Computed values

MgZnSeS [P3m1, trigonal] was studied in r²SCAN+rVV10, where its density equals 3.69 g cm⁻³, its formation energy with respect to competing phases equals 39 meV atom⁻¹ and its atomization energy per atom equals 3.54 eV atom⁻¹.